Calculated properties

HfPdNi (No. 107), (110) surface, 4.6 Å thick by PBEsol => density of states N(E) averaged over approximately E_F ± 0.2 eV 0.696 states/eV per atom
HfNbSn (No. 139), (001) surface, 22.7 Å thick by r²SCAN => density of states N(E) averaged over approximately E_F ± 0.2 eV 0.431 states/eV per atom
Fe3Ga, (10-10) film, about 13 Å thick by HSEsol => density of states N(E) averaged over approximately E_F ± 0.2 eV 0.331 states/eV per atom, spin polarization near the Fermi level -26.92 %, largest atomic spin magnetic moment 3.038 μB
AlY (No. 221) by LDA => density of states N(E) averaged over approximately E_F ± 0.2 eV 0.363 states/eV per atom, Fermi velocity averaged over the Fermi surface 5.361 10⁵ m/s
AlB2-type vanadium diboride, (101̄1) surface, 15.6 Å thick by PBEsol => density of states N(E) averaged over approximately E_F ± 0.2 eV 0.371 states/eV per atom
SrIrZn₂ (No. 194), (101̄0) surface, 7.4 Å thick by HSE06 (remark: doubtful) => density of states N(E) averaged over approximately E_F ± 0.2 eV 0.265 states/eV per atom
YZrZn2 (Fm-3m), (110) surface, 7.2 Å film by PBEsol => density of states N(E) averaged over approximately E_F ± 0.2 eV 1.086 states/eV per atom
Pd₈GaTe₂ (No. 2), (100) surface, 8.1 Å thick by EV93 => density of states N(E) averaged over approximately E_F ± 0.2 eV 0.559 states/eV per atom
Ta₃VW₄ (No. 123), (110) surface, 6.7 Å thick by HSE06 (remark: doubtful) => density of states N(E) averaged over approximately E_F ± 0.2 eV 0.690 states/eV per atom
NbInS₂ (No. 187), (112̄0) surface, 8.2 Å thick by PBEsol => density of states N(E) averaged over approximately E_F ± 0.2 eV 0.453 states/eV per atom
trigonal barium silicide, (101̄1) surface, 11.6 Å thick by r²SCAN => density of states N(E) averaged over approximately E_F ± 0.2 eV 0.398 states/eV per atom
Y3PtAu2In3 (P-62m), (10-10) surface, 19.9 Å film by r²SCAN (remark: doubtful) => density of states N(E) averaged over approximately E_F ± 0.2 eV 0.574 states/eV per atom